Simulation summary

1. Cd2Ge2P3As (space group C2), Si substituting for As, 1 in 4: DFT (PBEsol) (remark: doubtful: the moment doesn't fit the electron count, so bands are partly filled on this k-mesh) theoretical max. energy gap near E_F 0.477 eV, theoretical highest occupied to lowest unoccupied eigenvalue gap 0.000 eV
2. LiNb4O6 (space group Pmmm), neutral Li-on-Nb antisite (site 3 of 3), 33-atom cell: HSEsol (remark: doubtful: the average over energy may be far from the value at the Fermi level itself, and can even change the other way) density of states N(E) averaged over approximately E_F ± 0.4 eV 0.144 states/eV per atom
3. Zr₆GeSb₂ (space group P-62m), (10-10) surface plane, 19.5 Å film: DFT (PBEsol) density of states N(E) averaged over approximately E_F ± 0.2 eV 0.692 states/eV per atom
4. BaRuRhP₂ (space group I-4m2): DFT (r2SCAN) V/N 19.9 Å³ per atom
5. InGaSSe (space group Cm), free-standing 2D crystal, 1 layer: rev-vdW-DF2 ΔH_f -0.44 eV per atom
6. SrCo₂GeP (space group I4mm), neutral cobalt self-interstitial, 25-atom cell, from the pure elements: PET-OMat-S (machine-learned potential) formation energy 1.53 eV
7. CrFeCo₂ (space group I-4m2), (100) surface plane, 5.2 Å film: DFT (r2SCAN) (remark: doubtful) magnetic moment 1.83 μ_B/atom
8. MgCd₂Cl₆, neutral missing chlorine atom (next to 3 Cd) in a sheet, 27-atom cell: DFT (PBEsol) theoretical max. energy gap near E_F 2.368 eV, theoretical highest occupied to lowest unoccupied eigenvalue gap 0.386 eV
9. Mg₃Ga (space group Fmmm): DFT (PBEsol) unit-cell parameter a 6.134 Å, cell length b 6.142 Å, unit-cell parameter c 8.575 Å, density ρ 2.933 g/cm³, mean nearest-neighbour (NN) spacing 3.050 Å, average distance between Mg and its 12 nearest neighbours 3.057 Å
10. TaZnAl₂ (space group P4/mmm), neutral tantalum antisite on the zinc site, 32-atom cell, from the pure elements: r2SCAN+SOC formation energy 0.06 eV
11. Cd₂SnBr₆ (space group C2/m), aluminum on the cadmium site, 1 in 8: HSE06+D3(BJ) (remark: doubtful: a missing or small moment may come from starting with too little spin, or none) ΔE_sub 1.34 eV
12. GaAlN2 (space group Pna21): hybrid DFT (HSE06) theoretical smallest direct gap 4.437 eV